Computed values

| crystal | case | method | remark | intensity-weighted mean harmonic frequency [cm⁻¹] |
|---|---|---|---|---|
| TMS-functionalized SiO2(101) (α-cristobalite, 2.4 OTMS and 2.4 OH per nm²) | band of the umbrella of CH3 bonded to Si (5 modes per cell) at the reacting site after the step O-H* + SiMe3(NMe2) → O-SiMe3* + HNMe2, computational cell 1.6 nm² in area | rev-vdW-DF2 | such values missed their lab check in r2SCAN+rVV10; one of several forms of this termination; the product may have lower forms | 1235 |